r2SCAN+rVV10 gives Al0.75Sc0.25N (wurtzite), Zn content 2.08% and Si content 2.08% of cation sites (unstressed, disorder represented by a single Al34Sc12SiZnN48 quasirandom cell) an effective coordination number (ECN) of Si of 4.0, a mean bond length at Si sites of 1.789 Å, an effective coordination number (ECN) of N of 3.8 and a mean bond length at N sites of 1.927 Å.